{"formula": "H2 adsorbed on Ir(111) precovered with 2.5 hfac per nm²", "case": "1.61 nm² cell, hfac: hexafluoroacetylacetonate", "xc": "rev-vdW-DF2", "remark": "an adsorbed state may be short-lived; only a state on top of the layer, and a chemisorbed one may have been missed; it may split as it lands", "q_ads (Bader) [e]": 0.01, "adsorbate-induced work function change [eV]": 0.00, "maximum harmonic vibrational wavenumber of the adsorbate [cm-1]": 4300}
{"formula": "CH2C(O)O adsorbed on Rh(100)", "xc": "rev-vdW-DF2", "q_ads (Bader) [e]": -0.77, "work function shift on adsorption at 1 adsorbate per 1.16 nm² [eV]": -0.06, "maximum harmonic vibrational wavenumber of the adsorbate [cm-1]": 3097}
{"formula": "(CH3)2NNH2 adsorbed on Mo(110) precovered with 1.1 PhMe per nm²", "case": "1.75 nm² cell", "xc": "rev-vdW-DF2", "q_ads (Bader) [e]": -0.02, "adsorbate-induced work function change [eV]": -0.67, "maximum harmonic vibrational wavenumber of the adsorbate [cm-1]": 3281}